We ran PBE+D3(BJ) on Pt2STe3 (P3m1) and found that its density of states within about 0.4 eV of the Fermi energy is 0.363 states/eV per atom. When a neutral Ta-on-Zr antisite in ZrTaN2 (P-6m2) (36-atom cell) is calculated with SCAN, the density of states within about 0.4 eV of the Fermi energy is 0.334 states/eV per atom. When a neutral Ti vacancy (site 2 of 3) in Ti5NbRu6 (I4/mmm) (24-atom cell) is calculated with GGA-PBEsol (remark: doubtful), the density of states within about 0.4 eV of the Fermi energy is 0.372 states/eV per atom. When Ti substituting for Nb in Nb2CN (R-3m) (7.14% Ti) is calculated with r2SCAN meta-GGA, the density of states within about 0.4 eV of the Fermi energy is 0.309 states/eV per atom. When NbMoSe4 (Pmma, #51) is calculated with GGA-PBEsol (remark: doubtful), the density of states within about 0.4 eV of the Fermi energy is 0.517 states/eV per atom. We ran r²SCAN+SOC on a neutral W vacancy (site 1 of 3) in TaW3GeSi7 (Cm) (36-atom cell) and found that its density of states within about 0.4 eV of the Fermi energy is 0.228 states/eV per atom. When neutral antisite C on the Si sublattice (CSi) (site 3 of 4) in TaSi4C5 (P3m1, #156) (supercell of 40 atoms) is calculated with DFT-LDA, the density of states within about 0.4 eV of the Fermi energy is 0.188 states/eV per atom. We ran PBEsol+D3(BJ) on Sn substituting for Ga (SnGa) (next to 3 Ge and 1 Se) in Ga2GeSe (R3m, #160) (1 in every 32 substituted) and found that its density of states within about 0.4 eV of the Fermi energy is 0.165 states/eV per atom. We ran PBE+D3(BJ) on P substituting for S (site 3 of 3) in NbSn2S6 (P-3m1) (1 in 24) and found that its density of states within about 0.4 eV of the Fermi energy is 0.214 states/eV per atom. When Pb substituting for Co (PbCo) in nickel cobalt sulphide (I41/amd, #141) (1 in every 8 substituted) is calculated with RPBE, the density of states within about 0.4 eV of the Fermi energy is 0.637 states/eV per atom. When Cl substituting for Te (6-fold site) in a sheet of GeIn2Te4 (25% Cl) is calculated with GGA-PBEsol, the density of states within about 0.4 eV of the Fermi energy is 0.406 states/eV per atom. We ran GGA-PBE on a neutral vacant Si site (VSi) (site 2 of 2) in SnSi2Ge3 (P3m1, #156) (supercell of 24 atoms) and found that its density of states within about 0.4 eV of the Fermi energy is 0.234 states/eV per atom. When neutral antisite Au on the Ga sublattice (AuGa) in Au2InGa2 (P63/mmc, #194) (supercell of 30 atoms) is calculated with r2SCAN meta-GGA, the density of states within about 0.4 eV of the Fermi energy is 0.320 states/eV per atom. We ran GGA-PBEsol on neutral antisite Ti on the Be sublattice (TiBe) in BeTiB (P-6m2, #187) (supercell of 24 atoms) and found that its density of states within about 0.4 eV of the Fermi energy is 0.353 states/eV per atom. When Mg2AgAu (P4/mmm, #123) is calculated with vdW-DF-cx, the density of states within about 0.4 eV of the Fermi energy is 0.288 states/eV per atom. We ran AM05 on B2 TiFe and found that its density of states within about 0.4 eV of the Fermi energy is 0.446 states/eV per atom.